First-principles data

When CaZrBi2 in R-3m is calculated with PET-OMAD-S (machine-learned potential), the lowest optical phonon at the zone centre (negative if imaginary) is 88.44 cm⁻¹. We ran PET-OMAD-S (machine-learned potential) on SnSi2Ge3 in P3m1 and found that its lowest optical phonon at the zone centre (negative if imaginary) is 43.64 cm⁻¹. When Li4MgHg2Ge in R3m is calculated with DFT (PBEsol), the lowest optical phonon at the zone centre (negative if imaginary) is 47.12 cm⁻¹. We ran PET-MAD-S 1.6 (machine-learned potential) on ZrPtGe2 in Pmn21 and found that its lowest optical phonon at the zone centre (negative if imaginary) is 48.26 cm⁻¹. We ran MACE-MPA-0 (machine-learned potential) on HfZr2N3 in P-3m1 and found that its lowest optical phonon at the zone centre (negative if imaginary) is 94.69 cm⁻¹. When In2Ga3P5 in R3m is calculated with PET-OMat-S (machine-learned potential), the lowest optical phonon at the zone centre (negative if imaginary) is 44.02 cm⁻¹. We ran SevenNet-0 (machine-learned potential) on WMoSi4 in C2/m and found that its lowest optical phonon at the zone centre (negative if imaginary) is 78.20 cm⁻¹. We ran DFT (PBEsol) on Ti2RuAl in P4/mmm and found that its lowest optical phonon at the zone centre (negative if imaginary) is 173.9 cm⁻¹. When NaAlAsI in Fmmm is calculated with PET-OMAD-S (machine-learned potential), the lowest optical phonon at the zone centre (negative if imaginary) is 35.31 cm⁻¹. When In4GaAs5 in R3m is calculated with SevenNet-l3i5 (machine-learned potential), the lowest optical phonon at the zone centre (negative if imaginary) is 32.01 cm⁻¹. When MnFeNi in P3m1 is calculated with MACE-MPA-0 (machine-learned potential), the lowest optical phonon at the zone centre (negative if imaginary) is 103.3 cm⁻¹. When SnGe2SeTe2 in P3m1 is calculated with PET-OMAD-S (machine-learned potential), the lowest optical phonon at the zone centre (negative if imaginary) is 15.35 cm⁻¹. When Ga4AlAs5 in Cm is calculated with DFT (PBE), the lowest optical phonon at the zone centre (negative if imaginary) is 67.78 cm⁻¹. When CaMn2PAs in P3m1 is calculated with MACE-MPA-0 (machine-learned potential), the lowest optical phonon at the zone centre (negative if imaginary) is 116.9 cm⁻¹. When Sb4SeTe5 in Cm is calculated with MACE-MPA-0 (machine-learned potential), the lowest optical phonon at the zone centre (negative if imaginary) is 35.49 cm⁻¹. When Sc4AlN5 in C2/m is calculated with DFT (PBE), the lowest optical phonon at the zone centre (negative if imaginary) is 190.1 cm⁻¹. When MnNiAlSi in F-43m is calculated with DFT (PBE), the lowest optical phonon at the zone centre (negative if imaginary) is 236.9 cm⁻¹. When PZT 50/50 in Amm2 is calculated with DFT (PBE), the lowest optical phonon at the zone centre (negative if imaginary) is 44.60 cm⁻¹. When HfTiAs2Br2 in Pm is calculated with MACE-MPA-0+D3(BJ) (machine-learned potential), the lowest optical phonon at the zone centre (negative if imaginary) is 77.04 cm⁻¹. We ran PET-OMat-S+D3(BJ) (machine-learned potential) on Sb6STe8 in C2/m and found that its lowest optical phonon at the zone centre (negative if imaginary) is 35.27 cm⁻¹. We ran DFT-LDA on Y2Ni2SiTe in R3m and found that its lowest optical phonon at the zone centre (negative if imaginary) is 108.0 cm⁻¹. We ran SevenNet-l3i5 (machine-learned potential) on BaCuNiAs2 in I-4m2 and found that its lowest optical phonon at the zone centre (negative if imaginary) is -39.60 cm⁻¹. We ran PET-OMAD-S (machine-learned potential) on Pb5S2Se3 in C2/m and found that its lowest optical phonon at the zone centre (negative if imaginary) is 34.12 cm⁻¹. When iron palladium in P63/mmc is calculated with DFT (PBEsol), the lowest optical phonon at the zone centre (negative if imaginary) is 71.91 cm⁻¹. We ran SevenNet-l3i5 (machine-learned potential) on Ru2IrCo in I4/mmm and found that its lowest optical phonon at the zone centre (negative if imaginary) is 110.1 cm⁻¹. When VW2 in Fmmm is calculated with PET-OMAD-S (machine-learned potential), the lowest optical phonon at the zone centre (negative if imaginary) is 115.5 cm⁻¹. When Ta2Ga3 in P4/m is calculated with PET-OMat-S (machine-learned potential), the lowest optical phonon at the zone centre (negative if imaginary) is 91.07 cm⁻¹. We ran SevenNet-0 (machine-learned potential) on Au3Cd2 in C2/m and found that its lowest optical phonon at the zone centre (negative if imaginary) is 42.47 cm⁻¹. When HfZrVN3 in P3m1 is calculated with PET-OMat-S (machine-learned potential), the lowest optical phonon at the zone centre (negative if imaginary) is 114.4 cm⁻¹. When MnFePtNi in R3m is calculated with MACE-MPA-0 (machine-learned potential) (remark: not the ground state), the lowest optical phonon at the zone centre (negative if imaginary) is 70.26 cm⁻¹. When Fe2SbAsS2 in P-1 is calculated with MACE-MPA-0 (machine-learned potential), the lowest optical phonon at the zone centre (negative if imaginary) is 105.4 cm⁻¹. When AgCuS2 in P21/c is calculated with PET-OMat-S (machine-learned potential) (remark: doubtful: it relaxed to a cell whose proportions differ from the given one's by over 8%), the lowest optical phonon at the zone centre (negative if imaginary) is 54.16 cm⁻¹.